Simulation summary

[rVV10] WSnS4 [Cm], on the lattice of WSnSe4: density of states within about 0.2 eV of the Fermi energy = 0.382 states/eV per atom
[HSEsol] tin ditelluride [No. 186] (remark: doubtful): density of states within about 0.2 eV of the Fermi energy = 0.230 states/eV per atom